orthorhombic GaAlAsSb [No. 24] by GGA-PBEsol -> frequency of the lowest Γ-point optical mode (negative values denote imaginary frequencies) 65.28 cm⁻¹
tetragonal SnSiO4 [No. 82] by GLLB-SC -> electron effective mass m* 0.68 mₑ
alpha-moly disilicide [No. 139], +1.6% [110] uniaxial strain, lateral dimensions fixed by GGA-PBE -> average nearest-neighbor distance ⟨dNN⟩ 2.602 Å, shortest Si–neighbor distance in the first coordination shell 2.594 Å, maximum first-shell bond length around silicon 2.673 Å
orthorhombic NbTi3O8 (niobium titanium oxide) [No. 71], under biaxial strain of -1.5% in the (001) plane by GFN1-xTB (tight binding) -> elastic strain energy 4.451 meV per atom, mean in-plane normal stress in the tension-positive convention -5.457 GPa
orthorhombic Mo2SSe3 [No. 31], under biaxial strain of -2.4% in the (001) plane by GFN1-xTB (tight binding) (remark: doubtful: it relaxed to a cell whose proportions differ from the given one's by over 8%) -> atomic volume 19 Å^3/atom
monoclinic MgZnO2 (magnesium zinc oxide) [No. 8] by PBEsol+D3(BJ) (remark: doubtful: it includes the strain energy of another functional's geometry) -> formation energy -2.1 eV atom⁻¹
monoclinic Mg4CdHgAs4 (magnesium cadmium mercury arsenide) [No. 6] by vdW-DF-cx -> formation energy -0.4 eV atom⁻¹
tetragonal Sr2GaNbO6 (strontium gallium niobium oxide) [No. 123], [100]–[001] shear strain: +2.4% by GGA-PBEsol -> average nearest-neighbor distance ⟨dNN⟩ 2.091 Å, shortest O–neighbor distance in the first coordination shell 1.943 Å, maximum first-shell bond length around oxygen 2.025 Å